Simulation summary

Crystal, Space group, System, Functional, D(E) averaged from about 0.2 eV below to about 0.2 eV above EF [states/eV per atom], Strain energy [meV atom⁻¹], Half-trace of the in-plane stress tensor (compression negative) [GPa]
Co₂NbZr₂, Immm, (001) plane strained biaxially by +2.4%, r2SCAN, 0.809, 15.92, 6.282